Computed values

r²SCAN predicts that an O atom (bonded to 3 In; 2.64 Å from the defect) at interstitial H (charge -1; as H on metal; nearest metals In at 1.8 Å, In at 2.1 Å, Zn at 2.3 Å, In at 3.2 Å and In at 3.3 Å) in amorphous In-Ga-Zn oxide (In:Ga:Zn = 5:1:3) (remark: such values missed their lab check; a learned potential made the glass; usually not the lowest form at this charge; includes a lasting rearrangement of the glass) has a quadrupole coupling C_Q of ¹⁷O of 4.47 MHz and a field-gradient asymmetry η of 0.57.
ωB97M(2)//PBE0-D3(BJ) predicts that the gas-phase reaction Ti(C5Me5)(OMe)3 + H2O → Ti(C5Me5)(OH)(OMe)2 + MeOH (remark: not checked against measurements; the barrier from the reactants' complex may be much higher) has an activation enthalpy at 298 K (one step, from separated reactants) of 15.4 kJ/mol.